Simulation summary

compound; symmetry; system; functional; remark; result; lab value
Pd2Cl5F3; Cm; -; PET-MAD-S 1.6 (machine-learned potential); -; V/N 19 Å³/atom; -
Ca2 Ge2 Hf1 O10 Zr1; P-1; -; PBEsol; -; "average electronic part of the relative permittivity 3.895; zero-frequency electronic refractive index (directional average) 1.974"; -
B1 Cu2 Se4 Tl1; I-4; -; HSE06; doubtful: it includes the strain energy of another functional's geometry; energy of mixing ΔE_mix (reference states: CuBSe2 and CuTlSe2, both in space group I-42d) 24.61 meV atom⁻¹; -
Ge1 Si1 Ta1; P4/mmm; -; LAK; -; calculated band gap 0.0 eV; Ge1 Si1 Ta1 (phase not stated): band gap 0 eV (metallic, no gap)
As4 Cd2 Ge1 Si1; I-4; -; PET-OMAD-S (machine-learned potential); -; bulk elastic modulus 61 GPa; -
N3 Sc1 Zr2; P-3m1; -; PBEsol; -; bulk elastic modulus 249 GPa; -
Mg2VO3; C2/m; -; HSE12; doubtful; hole eff. mass (directional harmonic avg.) 2.695 m₀; -
Au2 In1 Sb1; P1; -; r²SCAN; -; V/N 22 Å³/atom; -
In1 Pt1 Rh1 Ti1; I-4m2; in the ScRhPtIn lattice; vdW-DF-cx; -; "density of states within about 0.2 eV of the Fermi energy 0.894 states/eV per atom; average vF 1.913 10⁵ m/s"; -
Mg2 N2 Zn1; I4/mmm; P = 16 GPa; LDA (VWN); doubtful: the gap is so narrow that the bands may be crossed or inverted; calculated min. direct gap 0.195 eV; -
Bi2 La2 P1 Sb1 Y2; P2/m; (100) biaxial strain, ε∥ = +2.4%, ε⊥ = 0; PET-MAD-S 1.6 (machine-learned potential); without LO-TO splitting; highest optical phonon frequency at Γ 196 cm^-1; -
Ni6GeSi2; P-6; -; PBEsol; -; heat of formation -0.5 eV/atom; -
Na2InAlSeS3; P1; -; r2SCAN+SOC; -; V/N 25 Å³/atom; -
trigonal BaSi2; -; -; r2SCAN+SOC; -; "density of states within about 0.2 eV of the Fermi energy 0.278 states/eV per atom; average vF 5.675 10⁵ m/s"; -
ordered Mg0.5Zn0.5O; P-6m2; +1.6% uniaxial deformation along [1-100]; PBEsol; -; V/N 11 Å³/atom; -
TiAg2In; P2/m; on the lattice of ZrAg2In; HSE06; -; calculated band gap 0.0 eV; -
Al1 Ca1 Sr2; P4/mmm; -; HISS+SOC; -; "density of states within about 0.2 eV of the Fermi energy 0.477 states/eV per atom; average vF 4.629 10⁵ m/s"; -
In3 Ni2 Se6 V1; P-62m; -; PBEsol; -; V/N 21 Å³/atom; -
ordered CaTe0.2Se0.8; Immm; P = 1.5 GPa; r²SCAN; -; "maximum first-shell Te–neighbour separation r_max 3.097 angstrom; volume change -2.852 %"; -
Ca2FeN2; C2/m; -; SOGGA; not the ground state; magnetization M 0.4 μB/atom; -
C5 Nb1 Si3 Ta1; P3m1; -; PBEsol; -; "wavenumber of the lowest-lying optical phonon at the Brillouin zone centre (negative if imaginary) 60.22 cm^-1; phonon-limited in-plane resistivity ρab at room temperature 105.5 μΩ cm; c-axis electron-phonon resistivity at room temperature 414.8 μΩ cm; λ 0.939; electron MFP at room temperature 1.974 nm"; -
Li2SiS3; Cc; -; SevenNet-l3i5 (machine-learned potential); -; "VRH shear modulus G 15.34 GPa; Young's modulus E in the Hill approximation 39.34 GPa; maximum zone-centre vibrational frequency of the computational cell 564.7 cm^-1; isotropic Poisson ratio (VRH) 0.282; longitudinal wave speed cL in a polycrystal 5.136 km s⁻¹; aggregate shear-wave velocity VS 2.828 km s⁻¹"; -
Mo2 Ni6 Ru3 W1; C2/m; -; rev-vdW-DF2; -; density of states within about 0.4 eV of the Fermi energy 0.902 states/eV per atom; -
Te4 W3; P63/m; -; vdW-DF3-opt2; -; V/N 24 Å³/atom; -
BaMoO4; Cmcm; -; PBEsol; -; "VRH shear modulus G 14.08 GPa; Young's modulus E in the Hill approximation 37.85 GPa; isotropic Poisson ratio (VRH) 0.344; longitudinal wave speed cL in a polycrystal 3.666 km s⁻¹; aggregate shear-wave velocity VS 1.789 km s⁻¹"; -
Mo2 Nb1 V1; Imm2; -; WC; -; calculated band gap 0.0 eV; -
La2PdCuGe2; P-6m2; at 1.5 GPa; HSE06; without LO-TO splitting; highest optical phonon frequency at Γ 226 cm^-1; -
InB3N2As2; P3m1; -; r2SCAN+SOC; -; heat of formation 0.1 eV/atom; -
Ag2 Al2 S1 Se3; C2; +1.2% uniaxial deformation along [100]; PET-OMAD-S (machine-learned potential); -; V/N 23 Å³/atom; -
ordered AlP0.8As0.2; I-4m2; -1.2% uniaxial deformation along [100]; PBEsol; -; "E(ε) − E(0) 1.172 meV atom⁻¹; σ_uniaxial (tensile > 0) -1.463 GPa"; -
As2 Hg1 Sn1; I-42d; -; HSE06; -; heat of formation -0.1 eV/atom; -
CsAcTeSe; R3m; -; SevenNet-l3i5+D3(BJ) (machine-learned potential); -; V/N 41 Å³/atom; -